First-principles data

With PET-OMAD-S+D3(BJ) (machine-learned potential), we obtain for Cu2ZnSnS3Se (P1) (-1% uniaxial strain along [010]) a volume of 19.5 Å³/atom.

Calculations on ordered Sr0.5Ca0.5Cu (Fm-3m) with DFT (PBEsol) yield an elastic constant C44 of 19.37 GPa, a Drude plasma energy (mean over directions) of 5.586 eV, a resistivity times mean free path, ρλ (mean over directions) of 9.982 10⁻¹⁶ Ω m², a Poisson's ratio (Hill average) of 0.284, a longitudinal speed of sound in a polycrystal of 3.726 km/s and a transverse speed of sound in a polycrystal of 2.046 km/s.

Calculations on ZrWV4 (F-43m) with hybrid DFT (HSE06) (remark: without LO-TO splitting) yield a highest zone-center phonon of 315 cm-1.

Calculations on WNbS2Se2 (P3m1) with LDA (VWN) yield a density of states within about 0.2 eV of the Fermi level of 0.486 states/eV per atom.